DFT results

According to rev-vdW-DF2, an ordered monolayer of the carboxylic acid C12H25NO2 (R-COOH → RCOO* + ½ H2, R = 11-aminoundecyl) on bare (110)-oriented tantalum surface (grafting density 3.72 molecules/nm², 2 per simulation cell) (remark: this kind of calculation missed its lab check; a carboxylate has bent over, and binds through its carbon too) has a molecular layer thickness, taken as the vertical distance from the uncoated surface's top atom to the layer's top atom, H not counted of 11.8 Å. At the PBEsol ΔSCF on r2SCAN+rVV10 geometries level, an I atom (in H2ISi; bonded to Si) of reacted SiH2I2 (split into H2ISi (on O) and I (on In)) on pristine bixbyite-type In2O3(111) (surface coverage 0.56 nm⁻²) (remark: its lab check passed, but had no case like this; other products may be lower) shows a binding energy Eb of the iodine 3d5/2 level with respect to the vacuum level of the surface without adsorbates (calibrated to one measured line) of 626.11 eV. At the r2SCAN+rVV10 level, the band of the skeletal bend at C bonded to three C and N (mixed with the motion of the slab's own bonds; the lower in wavenumber of 2 such; 3 modes per cell) at the reacting site after the step Si-H* + Mo(NtBu)2(NMe2)2 → Si-Mo(NtBu)2(NMe2)* + HNMe2 on H–Si(100)(2×1) with one Si–H bond per dimer atom (in-plane cell area of 1.2 nm²) (remark: the product may have lower forms) shows an intensity-weighted mean harmonic frequency of 373 cm-1 and a harmonic frequency with H replaced by D of 319 cm-1. According to r2SCAN+rVV10 on rescaled rev-vdW-DF2 geometries, a single palladium solute atom on a substitutional site 4.4 Å below the (110) surface of tungsten (remark: the same calculation in rev-vdW-DF2 missed its lab check on pure metals) has a substitution energy of Pd for W relative to bulk Pd and bulk W of 1.40 eV. At the harmonic transition-state theory on rev-vdW-DF2 level, the CHCHCH* fragmentation step giving C2H2* + CH* on an Co(0001) slab (remark: this method missed its lab check on barriers; the saddle has no imaginary mode on a rigid slab; DFT didn't follow the whole path) shows a log10 k_fwd (s⁻¹) at 200 °C of 6.5, a log10 k_fwd (s⁻¹) at 300 °C of 7.7, a log10 k_fwd (s⁻¹) at 400 °C of 8.5 and a log10 of the reverse rate coefficient in s⁻¹ per surface site at 300 °C, for unit coverages of the reacting species of 4.4. At the RPBE//rev-vdW-DF2 level, CH3/Ir(211) with 1.6 acac nm⁻² preadsorbed (1.82 nm² cell, acac: acetylacetonate) (remark: the same calculation in rev-vdW-DF2 missed its lab check on clean surfaces; the layer has a lower arrangement that the search missed; the search may have missed a lower arrangement of the layer; the clean surface's cell may differ in width) shows a ΔE_ads relative to the clean surface (positive = weaker adsorption) of 0.16 eV. At the DFT-r2SCAN level, B on Al's site next to Y on Al's site in wurtzite AlN (P63mc) (charge 0, atom: Y with 5 N at 2.15 to 2.68 Å, part of the defect) shows an Y Bader charge q (ground state) of 1.98 e. According to ωB97M-V/C-PCM//B3LYP-D4, Si-Si scission by HF(aq) (Si model cluster: SiH2(SiH3)-SiH3) (6 additional explicit water molecules, 1 M etchant, associative mechanism) (remark: this method missed its lab check) has a Gibbs free energy of activation ΔG‡ at 25 °C for the greatest climb from the reactants or any previously reached minimum of 113.6 kJ/mol and a log10 of the Eyring rate constant per bond (s⁻¹) at 25 °C and 1 M etchant of -7.1. According to DFT-r2SCAN, the 12 non-hydroxyl O atoms (those within 4 Å of the defect) at interstitial H (charge +1; as a hydroxyl; nearest metals Zn at 2.4 Å, In at 2.6 Å, In at 2.8 Å, In at 2.8 Å and In at 3.4 Å) in amorphous InZnO_x (In/Zn = 2/1) (remark: not checked against measurements; a learned potential made the glass; includes a lasting rearrangement of the glass; without the cell's charged background, about 0.2 eV higher per unit of positive charge) has a mean initial-state ΔEB(O 1s) relative to the same atoms with no defect of 0.01 eV. At the DD-RSH-CAM level, La_Al in AlGa3P4 (No. 215) (ordered alloy) shows an emission FWHM at 300 K for electron capture in charge state +1 of 0.30 eV. According to HSE06 on r2SCAN geometries, bulk InSb (F-43m) in which 3.12% of the antimony sites are occupied by selenium (impurity density 4.5×10²⁰ cm⁻³) (neutral dopant repeated periodically, cell clamped at the dopant-free r2SCAN+rVV10 lattice, SO coupling ignored) (remark: this method missed its lab check) has a Moss–Burstein shift from rigid-band filling of the pure host to the same electron concentration of 1.046 eV, an optical mass m_opt of the unperturbed host bands filled to the same electron concentration of 0.177 m_0 and an unscreened plasma energy Ep for an equal density of conduction electrons in the frozen band structure of the undoped crystal of 1.87 eV. At the harmonic transition-state theory on rev-vdW-DF2 level, the reaction SiH2Br2* → SiHBr2* + H* on Sc/Si-terminated ScSi(010) (axes c < a < b) (remark: this method missed its lab check on barriers; it probably has a faster way to split; further bonds break past the saddle) shows a reactive sticking coefficient at 300 °C (log10) of 0.0.